At the r²SCAN+rVV10 level, K3TaTe5 (P-62m, No. 189) shows a mass per unit volume of 5.21 g/cm³, an E_coh of 3.46 eV atom⁻¹ and a density of states at the Fermi level of 0.294 per eV per atom.
According to DFT (r2SCAN), Sr2Pt3O8 (C2/m, No. 12) has a bulk elastic modulus of 137 GPa.
According to DFT (PBE), Ag3AuTe2 (P2_1, No. 4) has a ΔEf of -0.05 eV atom⁻¹.
At the a learned potential, which relaxed it where DFT didn't level, KPd2InP2 (P-3m1, No. 164) shows a MLIP-relaxed volume of 20.24 A^3/atom, a MLIP formation energy of the MLIP-relaxed structure of -0.338 eV atom⁻¹ and a MLIP E_hull (MLIP-relaxed structure) of 230 meV atom⁻¹.
At the DFT (r2SCAN) level, Mn6PtGa (P4/mmm, No. 123) shows an average volume per atom of 14.4 A^3/atom.
At the hybrid DFT (HSE06) level, Na2Al2As2O7 (P-3m1, No. 164) shows a computed minimum direct band gap of 5.71 eV.
According to r²SCAN+rVV10, Si4BiAs5 (P-3m1, No. 164) has a bulk elastic modulus of 35 GPa.
According to DD-RSH-CAM with spin-orbit coupling, TlBSe3 (Cc) has a computed electronic band gap of 1.84 eV.